strontium lead sulfide (Sr4PbS5) (I4/mmm), (100) face, 8.4 Å slab by r²SCAN => CBM depth below vacuum 2.38 eV
magnesium niobium oxide (Mg2Nb2O7) (C2/m), (010) face, 4.4 Å slab by HSE => CBM depth below vacuum 2.29 eV
HgBa2AsSb(010) slab (P2_1/m), 4.7 Å slab by optB88-vdW => CBM depth below vacuum 2.72 eV
barium lutetium oxide (Ba3Lu2O6) (I4/mmm), (101) face, 4.2 Å slab by GGA-PBEsol => CBM depth below vacuum 1.51 eV
potassium bismuth disulfide(11-20) slab (P-3m1), 8.1 Å slab by r²SCAN => CBM depth below vacuum 2.41 eV
lead tin sulfide (Pb3SnS4) (R-3m), (10-10) face, 6.0 Å slab by GGA-PBEsol => CBM depth below vacuum 4.23 eV
In3Ga2P5 (Imm2), (100) surface, 8.0 Å film by r2SCAN+D3(BJ)-ATM => CBM depth below vacuum 3.99 eV
dilithium oxide, slab cut parallel to the (311) plane, ca. 14 Å thick, outermost lithium exchanged for copper by GGA-PBEsol => CBM depth below vacuum 1.33 eV
Al5P2As3(100) slab (C2), 17.7 Å slab by HSE => CBM depth below vacuum 4.42 eV
BaV2O6 (C2/m), (010) surface, 7.5 Å film by r²SCAN => CBM depth below vacuum 3.62 eV
Hf2N2O(010) slab (P2_1/m), 5.1 Å slab by HSE => CBM depth below vacuum 2.19 eV
barium diazide(010) slab (P2_1/m), 10.8 Å slab by MS1 => CBM depth below vacuum 1.00 eV
potassium cadmium arsenide (KCdAs) (P4/nmm), (100) face, 11.3 Å slab by TASK => CBM depth below vacuum 1.63 eV
Zn5Se2Te3(100) slab (Imm2), 8.3 Å slab by HSE => CBM depth below vacuum 3.24 eV
chromium antimony trisulfide(001) slab (Pnma), 6.3 Å slab by GGA-PBEsol => CBM depth below vacuum 4.06 eV
Al2In3PAs4(100) slab (Imm2), 8.3 Å slab by r²SCAN => CBM depth below vacuum 3.94 eV
ReCs2FBr5(100) slab (I4mm), 11.2 Å slab by HSE (remark: not the ground state) => CBM depth below vacuum 4.00 eV
Sn2PtS5Se, sheet by EV93 (remark: doubtful) => CBM depth below vacuum 4.21 eV
Cd2Cs2OSe2(010) slab (C2/m), 8.7 Å slab by HSE => CBM depth below vacuum 2.35 eV
Cd2PbSTe2(11-20) slab (P3m1), 7.0 Å slab by r²SCAN => CBM depth below vacuum 3.46 eV
LiCrBr4 (P2/m), sheet, 3 layers by HSE => CBM depth below vacuum 4.98 eV
indium aluminum nitride (In4AlN5) (I-4m2), (100) face, 6.9 Å slab by PBEsol+D3(BJ) (remark: doubtful: the cells may differ in a second way, such as a distortion that only some of them made, so their differences needn't come from the stated change) => CBM depth below vacuum 4.65 eV
lutetium zirconium oxide (Lu2ZrO5) (Cmcm), (001) face, 16.1 Å slab by HSE => CBM depth below vacuum 1.04 eV
Li2PtBr6 (P-31m), sheet, 3 layers by HSE06+D3 => CBM depth below vacuum 4.86 eV
KO3I(010) slab (P2_1/m), 12.7 Å slab by GGA-PBEsol => CBM depth below vacuum 2.73 eV
SnAt2 (P6_3mc), free-standing 2D crystal, 2-layer-thick film by r2SCAN+rVV10 => CBM depth below vacuum 3.84 eV
Ga2InTe2Se (Cm), free-standing 2D crystal, 1L nanosheet by r²SCAN => CBM depth below vacuum 3.58 eV
HfZrO4 (I41/amd), (110) surface, 5.3 Å film by HSE12s => CBM depth below vacuum 1.52 eV
tin tantalum niobium oxide (SnTaNbO6) (Cm), (010) face, 7.7 Å slab by mBEEF => CBM depth below vacuum 3.61 eV
CdSiN2(010) slab (Pna2_1), 6.7 Å slab by SCAN+rVV10 => CBM depth below vacuum 4.06 eV
H2P2ZrO6, F substituting for O in a sheet, 1 in 18 by r²SCAN (remark: doubtful) => CBM depth below vacuum 1.56 eV
rubidium telluride (Rb2Te5) (C2/m), (001) face, 10.2 Å slab by HSE => CBM depth below vacuum 2.43 eV